First-principles data

hexagonal Mn₃Ge [P6₃/mmc, No. 194] was studied in r²SCAN, where its heat of formation equals -0.12 eV atom⁻¹. Within r2SCAN+rVV10, Y₃O₄ [P2₁/c, No. 14] is found to have a heat of formation of -3.68 eV atom⁻¹.